compound  space group  theory  result
tetragonal LiCd₂AlTe₄  I4̄2m  HSE06+D3  volume 31 Å³/atom
NbMn2Co4Bi4  P4/mmm  DFT (r2SCAN)  magnetic moment 1.0 μB/atom